We ran transition-state theory on HSE06-D3(BJ)//r2SCAN+rVV10 on the ligand transfer F* + MoO2Cl2 → Cl* + MoO2FCl, which hands Cl to a top La atom (originally bonded to 9 F) on LaF3(0001) (surface area of 1.33 nm² per cell) (remark: r2SCAN+rVV10 missed its lab check on barriers; a higher saddle may lie on the way; a lower path may exist; the products lie above the transition state) and found that its log10 of the first-order rate constant in s⁻¹ for reaction of the adsorbed reactant at 150 °C is 10.0, its log10 of the first-order rate constant in s⁻¹ for reaction of the adsorbed reactant at 250 °C is 10.5 and its log10 of the first-order rate constant in s⁻¹ for reaction of the adsorbed reactant at 350 °C is 10.8.